Within HSE06, orthorhombic KZn(NH2)2F [Cmcm, #63] is found to have a net magnetization of 0.00 μB/atom. Within r2SCAN, tetragonal Be5O4Te [P-421m, #113] is found to have an enthalpy of formation of -2.29 eV/atom. Within r2SCAN, a (01-12)-oriented surface of rhombohedral CaTiO3 [R-3, #148] is found to have a VBM depth below vacuum of 5.70 eV. A (011)-oriented surface of orthorhombic Sr3Ni4Ir2As6 [Immm, #71] was studied in RPBE, where its RPBE-calculated hydrogen adsorption energy ΔE_H* equals 0.31 eV, its RPBE-calculated sulfur adsorption energy ΔE_S* equals -0.68 eV and its RPBE adsorption energy difference E_ads(H) − E_ads(S) equals 0.99 eV. Within RPA, on RPBE's structures, the (100) surface of BiPtTe [P213] (sites: 1) is found to have a ΔE_H* (RPA) of -0.29 eV. Y5Ru3 [P4/ncc] was studied in r2SCAN, where its net magnetization equals 0.00 μB/atom. tetragonal MnAl2SnN4 [I-4, #82] was studied in r2SCAN, where its shear modulus G equals 88 GPa and its Young's modulus E equals 226 GPa. Nb2Mo2O11 [P-1] was studied in HSE06, where its computed band gap Eg equals 2.99 eV. Within HSE06, CuIrTe2 [R-3m] is found to have a computed band gap Eg of 0.00 eV. Within r²SCAN+rVV10, triclinic NbXeF7 [P-1, #2] is found to have a bulk modulus B of 13 GPa. Within r²SCAN+U, tetragonal Sr6MgFe2WO14 [P4, #75] (remark: the magnetic order is undecided) is found to have a largest local moment of 3.68 μB, a μ_0M_s of 0.30 T and an energy change from FM to the most stable non-FM ordering of 0.0 meV per magnetic atom. Within r2SCAN, orthorhombic Sc3Ru2Si3 [Cmcm, #63] is found to have a net magnetization of 0.00 μB/atom.